r2SCAN+U predicts that LaVO3 (P21/c) has a longitudinal sound velocity vL of 6.71 km/s, a S-wave velocity VS of 3.65 km/s, a Debye sound velocity vD of 4.07 km/s, a θD of 528 K and a minimum lattice thermal conductivity κ_min of 1.5 W/m-K. Measurements on LaVO3 (Pnma) find a Debye temperature of 235 K.